Computed values

Zr$_2$AuB$_2$ in Cmmm / r2SCAN / formation energy -0.82 eV per atom
ordered AlAs$_{0.5}$P$_{0.5}$ in R3m / PET-OMat-S (machine-learned potential) / formation energy -0.55 eV per atom
In5As3S2O in Pmm2 / PBEsol / formation energy -0.43 eV per atom
Ba$_2$FeInO$_6$ in Fm-3m / HSE06 (remark: not the ground state) / formation energy -1.91 eV per atom
Pb$_6$SiO$_8$ in F-43m / PBEsol / formation energy -1.50 eV per atom
MgZnSeS in Pna2$_1$ / PBEsol / formation energy -1.03 eV per atom
manganese diphosphide (MnP$_2$) in P6/mmm / PET-OMat-S (machine-learned potential) (remark: not the ground state; doubtful: it relaxed to a cell whose proportions differ from the given one's by over 8%) / formation energy 0.32 eV per atom
BaLaAu2Sn2 in P-3m1 / r2SCAN / formation energy -0.87 eV per atom
VMoSi$_4$ in C2/m / rev-vdW-DF2 (remark: doubtful: it includes the strain energy of another functional's geometry) / formation energy -0.43 eV per atom
W$_3$Cr$_5$ in P4/mmm / PET-OMat-S (machine-learned potential) / formation energy 0.06 eV per atom
Ta$_3$Mo$_3$Al$_2$C$_4$ in P-3m1 / SOGGA / formation energy -0.36 eV per atom
RhCuAl$_3$ in I4mm / mBEEF / formation energy -0.60 eV per atom
Au$_3$Cu$_2$In in P-6m2 / PBEsol / formation energy 0.08 eV per atom
BeCd$_2$ZnS$_4$ in R3m / PET-MAD-S 1.6 (machine-learned potential) / formation energy -0.89 eV per atom
CdSnO3 in P21/m / WC / formation energy -1.38 eV per atom
Au$_2$AlGaS$_4$ in I-4 / r2SCAN / formation energy -0.60 eV per atom